We ran DFT-PBEsol on ordered Pt3Al0.75Ga0.25 [P-42m] and found that its E_f is -0.7 eV atom⁻¹.